First-principles data

When Sr2Ca2MgIn3 in R3m, no. 160 is calculated with PBEsol+D3(BJ) (remark: doubtful: it includes the strain energy of another functional's geometry), the formation energy referenced to the R-3m phases of Sr4MgIn3 and Ca4MgIn3 is 7.618 meV/atom.